[HSE06] cubic GaSnBi₂ in Fm-3m: calculated electronic band gap = 0.00 eV
[HSE06] ScPtAu2 in P4/mmm (remark: without LO-TO splitting): maximum zone-center phonon frequency (no LO-TO splitting) = 210 1/cm